Calculated properties

When PtCo₃GeSi₃ (No. 6) is calculated with PBEsol, the mean distance d_avg of the 10 nearest atoms from the Pt site is 2.583 Å.
When Ni₃PtGe₂Si₂ (No. 6) is calculated with PBEsol, the mean distance d_avg of the 10 nearest atoms from the Pt site is 2.609 Å.